First-principles data

| Crystal | Case | Functional | Remark | Result |
|---|---|---|---|---|
| GeF4 crystal | molecular solid, space group: I-43m, formula units per primitive cell: 1 | r2SCAN+rVV10//rev-vdW-DF2 | the same calculation in rev-vdW-DF2 missed its lab check on differences between like compounds | sublimation energy at 0 K without ZPE 53.7 kJ mol⁻¹; sublimation enthalpy ΔH_sub at 298 K 48.8 kJ mol⁻¹ |
| single gas-phase pair of neutral O and P atoms | lowest-energy state found, with respect to the isolated atoms | scalar-relativistic Hartree-Fock | not checked against measurements | potential energy of interaction with the atoms 0.8 Å apart 71.02 eV; potential energy of interaction with the atoms 0.9 Å apart 36.94 eV; potential energy of interaction with the atoms 1 Å apart 17.39 eV; potential energy of interaction with the atoms 1.1 Å apart 6.568 eV; potential energy of interaction with the atoms 1.2 Å apart 0.892 eV; potential energy of interaction with the atoms 1.3 Å apart -1.772 eV |
| SiH3Cl adsorption complex on clean Rh(111) | coverage 1.01 per nm², reacted: split into SiCl (on Rh) and 3 × H (on Rh), 3 Si-H bonds opened | rev-vdW-DF2 | the same calculation in r2SCAN+rVV10 missed its lab check | reactive adsorption energy E_ads vs. gas-phase adsorbate (more negative = stronger binding) -3.73 eV |
| *N(CH3)3 + *O → *CH3N(CH2)CH3 + *OH on Ru(0001) | - | r2SCAN+rVV10//rev-vdW-DF2 | not checked against measurements | reaction energy with each species adsorbed separately 0.33 eV |